r²SCAN+rVV10 predicts that OsCsH2Br8 (No. 2) has an Os-site μ_spin magnitude (incl. SOC) of 1.55 μB.
DFT (r2SCAN) predicts that AgPd8Sb2 (No. 71) has a Sb 5p electron count per atom (filled states) of 3.2 and an antimony 5p band centre (filled states only, Fermi level at zero) of -4.68 eV.
r²SCAN+rVV10 shifted to the HSE06 gap predicts that C7H15F6N2O2P (No. 4) has a n at 589 nm along the indicatrix axis 18° from the crystallographic c axis of 1.52, a refractive index for 589 nm light polarised parallel to the b-axis of 1.52 and a refractive index at 589 nm in a direction 33° from the a axis of 1.59.
DFT (r2SCAN) predicts that GaRu5Mg2P2 (No. 127) has an absorption cross section per unit volume of a small sphere in water from 400 to 700 nm of 15 μm²/μm³ and an absorption cross section per unit volume of a small sphere in water from 700 to 1350 nm of 8.9 μm²/μm³.
DFT (r2SCAN) predicts that ZnIr2RuMg2Y3 (No. 38) has an orbital-resolved DOS at EF for Y 4d (eV⁻¹ per Y atom) of 0.31, an orbital-resolved DOS at EF for Ru 4d (eV⁻¹ per Ru atom) of 0.49, an orbital-resolved DOS at EF for Ir 5d (eV⁻¹ per Ir atom) of 0.17 and an orbital-resolved DOS at EF for Zn 3d (eV⁻¹ per Zn atom) of 0.010.
DFT (r2SCAN) predicts that Cs3NpF7 (Cm) has a distance to the convex hull of 0.0 meV/atom, a cohesive energy (E_coh) of 4.64 eV atom⁻¹, a ρ_calc of 4.75 g cm⁻³ and a formation enthalpy with spin-orbit coupling of -3.500 eV atom⁻¹.
DFT (r2SCAN) predicts that the 193Ir Mössbauer spectrum of HfIr2Cu (P4/mmm) has an isomer shift (IS) at the Ir site relative to Ir metal of 0.47 mm/s.
DFT (r2SCAN) predicts that Zn6MgSr2 (No. 164) has an electric field gradient Vzz at Sr of -0.89 ×10²¹ V/m², an asymmetry parameter of the electric field gradient at Sr of 0.00, an absolute value of eQV_zz/h at the strontium nucleus of 6.54 MHz, a Sr NQR frequency ν_NQR (highest line) of 1.09 MHz, an electric field gradient Vzz at Mg of 0.20 ×10²¹ V/m² and an asymmetry parameter of the electric field gradient at Mg of 0.00.
DFT (r2SCAN) gives Al12Ni7Mg2 (No. 174) a mean Bader effective charge QB of Mg of 1.58 e, a mean Bader effective charge QB of Ni of -3.04 e and a mean Bader effective charge QB of Al of 1.51 e.
r²SCAN+rVV10 gives Cs2IrI2Br4 (I4/mmm) a shortest Ir–Br bond length of 2.50 Å, a shortest Ir–I bond length of 2.66 Å and a shortest Cs–Br bond length of 3.75 Å.
r²SCAN+rVV10 gives C12H10N2S2Sn (No. 2) a calculated lowest direct energy gap with spin–orbit effects of 2.15 eV.
hybrid DFT (HSE06) predicts that Ca3Ni3(AsO4)4 (P21/c) has a calculated minimum direct band gap of 3.86 eV.
DFT (r2SCAN) predicts that ordered Hf0.5Zr0.5As (No. 187) has a ΔEf of -1.24 eV atom⁻¹.
DFT (r2SCAN) gives SnPtMgCa (No. 36) a stiffness coefficient c44 of 35.2 GPa, a stiffness coefficient c55 of 57.7 GPa and a stiffness coefficient c66 of 33.3 GPa.
r²SCAN+rVV10 predicts that CaAg2Cs3Cl9 (No. 164) has an imaginary part of the dielectric constant due to interband transitions at 3 eV of 0.02 and an imaginary part of the dielectric constant due to interband transitions at 5 eV of 0.04.
hybrid DFT (HSE06) predicts that orthorhombic perovskite samarium ferrite (remark: 4f levels left out) has a calculated VBM–CBM gap of 3.63 eV. In the lab, it shows an optical gap of 2.06 eV.